Simulation summary

* ordered W0.25Mo0.75SeTe in P3m1, #156: HSE06 calculated widest gap in the density of states around EF 0.864 eV, calculated electronic gap between occupied and empty levels 0.864 eV